{"compound": "cubic zinc sulfide", "system": "complex formed by a Na-on-Zn substitution and H at an interstitial site (Na_{Zn}–H_{i}), ground-state structure at each charge state q", "method": "DD-r2SCAN", "remark": "the pair may not be bound; not checked against measurements", "relaxation volume (charge -2, Fermi level at the valence band top) [Å³]": 16.1, "relaxation volume (charge -2, Fermi level at the conduction band bottom) [Å³]": -3.7, "slope of the formation energy with tensile biaxial strain in the (001) plane (charge -2, Fermi level at the valence band top, minimum over orientations) [meV/%]": -65, "slope of the formation energy with tensile biaxial strain in the (001) plane (charge -2, Fermi level at the valence band top, maximum over orientations) [meV/%]": -63, "slope of the formation energy with tensile strain under uniaxial stress along [110] (charge -2, Fermi level at the valence band top, minimum over orientations) [meV/%]": -40, "slope of the formation energy with tensile strain under uniaxial stress along [110] (charge -2, Fermi level at the valence band top, maximum over orientations) [meV/%]": -26}
{"compound": "adsorbate-free Ir(111) surface", "system": "ordered monolayer of the thiol C10H5F17S (R-SH → RS* + ½ H2, R = 1H,1H,2H,2H-perfluorodecyl), packing density 2.62 molecules/nm², 1 per supercell", "method": "r2SCAN+rVV10 on rev-vdW-DF2 geometries", "remark": "not checked against measurements", "work function of the uncoated surface [eV]": 5.65}
{"compound": "step in which adsorbed CCHCHCHO and adsorbed O react to give adsorbed CCHCHCO and adsorbed OH on Pt(111)", "method": "rev-vdW-DF2", "remark": "this method missed its lab check", "activation barrier from the separately adsorbed reactants [eV]": 1.12}
{"compound": "the reaction SiH3CH3* → SiH2CH3* + H* on Si-terminated C54-TiSi2(111) precovered with 10.3 Cl per nm²", "system": "1.36 nm² cell", "method": "harmonic transition-state theory on r2SCAN+rVV10//rev-vdW-DF2", "remark": "the same calculation in rev-vdW-DF2 missed its lab check on clean surfaces' barriers; the surface itself rearranges; the layer rearranges into a lower form than its reference; the layer has a lower arrangement that the search missed; the barrier may be too high, as the path starts above the reactants' lowest state; counts from the reactant's rearranged layer; the top may be too high, as its layer is in a higher form than the reactant's; may include a further rebuilding of the surface", "log10 of the forward rate constant in s⁻¹ (200 °C)": -5.6, "log10 of the forward rate constant in s⁻¹ (300 °C)": -2.7, "log10 of the forward rate constant in s⁻¹ (400 °C)": -0.7}
{"compound": "bond-breaking step MoOCl3* → MoCl3* + O* on hydrogen-precovered molybdenum (110), 10.7 H nm⁻²", "system": "supercell area of 1.12 nm²", "method": "harmonic transition-state theory on rev-vdW-DF2", "remark": "this method missed its lab check on clean surfaces' barriers; may be too fast, as any rise to the separated fragments isn't counted", "log10 of the reaction probability per collision from the gas (300 °C, if the layer doesn't block it)": 0.0}
{"compound": "tungstenite (tungsten disulfide)", "space_group": "P63/mmc, hexagonal", "system": "complex formed by a N-on-S substitution and a Nb-on-W substitution (N_{S}–Nb_{W}), 2H polytype, at the measured lattice, charge 0, Cs symmetry, atom: the defect's N, with 2 W and 1 Nb as neighbours", "method": "r2SCAN", "single-atom (Einstein) wavenumber (stiffest axis, with all other atoms held) [cm-1]": 614, "single-atom (Einstein) wavenumber (middle axis, with all other atoms held) [cm-1]": 580, "single-atom (Einstein) wavenumber (softest axis, with all other atoms held) [cm-1]": 570}
{"compound": "Al(CH2CHCH2)* on Al-terminated NiAl(100)", "method": "optB88-vdW//rev-vdW-DF2", "remark": "the same calculation in rev-vdW-DF2 missed its lab check; some starts fell apart, so it may be short-lived", "formation energy (against Al(s), CH4(g) and H2(g)) [eV]": 1.53}
{"compound": "thermal ALD of Ti5Si3 on Si/Ti-terminated Ti5Si3(0001) using TiF4, SiCl4 and H2 in sequence", "system": "doses: 10 Pa for 2 s then 100 Pa for 10 s then 100 Pa for 10 s, with 5 s purges", "method": "a mean-field microkinetic model on RPBE//rev-vdW-DF2 (worse than guessing on published processes)", "remark": "this model missed its lab check; some by-products' volatility is assumed; etching; that may be false, as this functional puts deposition too far uphill; the amount may depend on the film's assumed reach", "net Si growth per cycle (400 °C) [atoms/nm²]": -3.2, "net Ti growth per cycle (400 °C) [atoms/nm²]": -5.4}
{"compound": "gas-phase reaction BH2CH3 + H2 → BH3 + CH4", "method": "transition-state theory with Eckart tunneling on PBE0-D3(BJ)//ωB97X-D3(BJ)", "remark": "the same calculation in ωB97M-V missed its lab check on rates", "log10 of the rate constant in cm³ molecule⁻¹ s⁻¹ (100 °C, high-pressure limit)": -19.9, "log10 of the rate constant in cm³ molecule⁻¹ s⁻¹ (200 °C, high-pressure limit)": -18.4, "log10 of the rate constant in cm³ molecule⁻¹ s⁻¹ (300 °C, high-pressure limit)": -17.4, "log10 of the rate constant in cm³ molecule⁻¹ s⁻¹ (400 °C, high-pressure limit)": -16.7}
{"compound": "gaseous [GaI3]2", "system": "name: gallium triiodide dimer", "method": "G0W0@ωB97X-D3(BJ)//ωB97X-D3(BJ)", "remark": "not checked against measurements", "binding energy of occupied level 2 (counted from the highest, with levels of like energy grouped) [eV]": 9.8, "binding energy of occupied level 3 (counted from the highest, with levels of like energy grouped) [eV]": 9.8, "binding energy of occupied level 4 (counted from the highest, with levels of like energy grouped) [eV]": 10.0, "binding energy of occupied level 5 (counted from the highest, with levels of like energy grouped) [eV]": 10.1, "binding energy of occupied level 6 (counted from the highest, with levels of like energy grouped) [eV]": 10.4, "binding energy of occupied level 7 (counted from the highest, with levels of like energy grouped) [eV]": 10.7}
{"compound": "ordered AlSb0.75As0.25", "space_group": "P-43m, cubic", "system": "Sn-on-As substitution (Sn_{As}), ordered structure, atoms exchanged with the bulk elements", "method": "rev-vdW-DF2 with HSE06 band edges", "remark": "not checked against measurements", "formation energy with Fermi level in mid gap [eV]": 1.61, "most stable charge with Fermi level in mid gap [e]": -1}
{"compound": "potassium tantalate", "space_group": "Pm-3m, cubic", "system": "cubic perovskite, uniaxial tension along [110], lateral stresses relaxed", "method": "r2SCAN", "remark": "run without spin, though a magnetic state lies lower at the highest stress; past the first instability in r2SCAN", "transverse strain (perpendicular to the load and to [001], at 15% tensile strain) [%]": -4.3, "transverse strain (perpendicular to the load and to [001], at 17.5% tensile strain) [%]": -4.6, "transverse strain (perpendicular to the load and to [001], at 20% tensile strain) [%]": -4.8, "transverse strain (perpendicular to the load and to [001], at 22.5% tensile strain) [%]": -4.9, "transverse strain (perpendicular to the load and to [001], at 25% tensile strain) [%]": -4.9, "transverse strain (perpendicular to the load and to [001], at 27.5% tensile strain) [%]": -4.9}